Simulation summary

- iridium (space group Fm-3m, No. 225), pair of substitutional aluminum (replacing iridium) and interstitial hydrogen atoms, separated by 1.83 Å, 3 host atoms adjacent to both, 3 Ir around H, 108-site supercell: r2SCAN shortest H-Ir interatomic distance 1.75 Å
- IrSi (space group Pnma), H trapped at a vacancy of Si, H next to 2 Ir: r2SCAN shortest H-Ir interatomic distance 1.73 Å, d(H–V_Si) with the vacancy at the nearest ideal Si site 0.98 Å